Simulation summary

Compound	Symmetry	Functional	Result
Cu4MnS4	I-42m	r²SCAN	ρ 4.80 g/cm³; E_hull (compound itself excluded from the hull) 16 meV/atom; E_coh per atom 3.85 eV/atom; DOS(E_F) 0.37 per eV per atom
Os4LuLaB4	#22	r²SCAN	ρ 12.51 g/cm³; E_hull (compound itself excluded from the hull) 42 meV/atom; E_coh per atom 7.04 eV/atom; DOS(E_F) 0.29 per eV per atom
Be3Fe	#115	r²SCAN	ρ 4.02 g/cm³; E_hull (compound itself excluded from the hull) 40 meV/atom; E_coh per atom 4.15 eV/atom; DOS(E_F) 0.31 per eV per atom
IrY	#225	r²SCAN	ρ 10.34 g/cm³; E_coh per atom 6.06 eV/atom; DOS(E_F) 0.07 per eV per atom
VReBr6	Pnnm	r²SCAN+U+rVV10	ρ 5.29 g/cm³; E_hull (compound itself excluded from the hull) 14 meV/atom
Ni5YGeSi2	#63	r²SCAN	ρ 6.88 g/cm³; E_hull (compound itself excluded from the hull) 24 meV/atom; E_coh per atom 5.14 eV/atom; DOS(E_F) 0.46 per eV per atom
AgPmSb2	#129	r²SCAN+rVV10	ρ 8.19 g/cm³; E_hull (compound itself excluded from the hull) -64 meV/atom; DOS(E_F) 0.20 per eV per atom
Ba2MnO5B	#46	r²SCAN+U+rVV10	ρ 5.78 g/cm³; DOS(E_F) 0.181 per eV per atom
CuCsSe4	#4	r²SCAN	ρ 4.50 g/cm³; E_coh per atom 2.93 eV/atom
Lu2UO6	P42/mnm	GGA-PBE	ρ 8.72 g/cm³; E_hull (compound itself excluded from the hull) -19 meV/atom; E_coh per atom 7.08 eV/atom
pyrite-type FeO2	-	r²SCAN	ρ 6.02 g/cm³; E_hull (compound itself excluded from the hull) 200 meV/atom; E_coh per atom 4.66 eV/atom
CsNiCl3	P63/mmc	r²SCAN+U	ρ 3.65 g/cm³; E_hull (compound itself excluded from the hull) -58 meV/atom
MnCo3F12	#2	r²SCAN+U	ρ 3.99 g/cm³; E_hull (compound itself excluded from the hull) 5 meV/atom
HgRb2O2	#139	r²SCAN+rVV10	ρ 5.67 g/cm³; E_hull (compound itself excluded from the hull) -237 meV/atom; E_coh per atom 2.81 eV/atom
Fe2SeI4	#5	r²SCAN	ρ 4.31 g/cm³; E_coh per atom 2.73 eV/atom
hexagonal W2N3	-	r²SCAN	ρ 11.80 g/cm³; E_hull (compound itself excluded from the hull) 376 meV/atom; E_coh per atom 6.25 eV/atom; DOS(E_F) 0.37 per eV per atom